DFT (r2SCAN) gives Cu2Ti3TeP6O24 [R3] a volume per atom of 13 Å³ per atom.
DFT (LDA) gives WMoGeSi₃ [P4mm, #99] ((001) plane strained biaxially by +2.4%) a volume per atom of 14 Å³ per atom.